First-principles data

With HSE06 on r2SCAN geometries, we obtain for an O atom (bonded to 1 In, 1 Ga and 1 Zn; 3.40 Å from the defect) at interstitial H (charge -1; as H on metal; nearest metals In at 1.9 Å, Ga at 1.9 Å, Zn at 2.6 Å, Ga at 2.8 Å and Zn at 3.1 Å) in amorphous In-Ga-Zn-O (In:Ga:Zn = 1:4:1) (remark: such values missed their lab check; a learned potential made the glass; usually not the lowest form at this charge; includes a lasting rearrangement of the glass) a ¹⁷O quadrupolar coupling constant C_Q of 5.86 MHz.

With rev-vdW-DF2, we obtain for an ordered monolayer of the sulfonic acid C4H10O3S (R-SO3H → RSO3* + ½ H2, R = butyl) on bare Ir(111) (5.24 molecules per nm², 1 per cell) (remark: not checked against measurements; a thicker slab probably binds a little more strongly) a per-molecule reaction energy ΔE<sub>r</sub> (from the uncoated surface and gaseous reactant, ΔE<sub>r</sub> < 0 favorable) of -1.07 eV and an area-normalized reaction energy with respect to the uncoated substrate and the vapor (negative values favorable) of -5.6 eV/nm².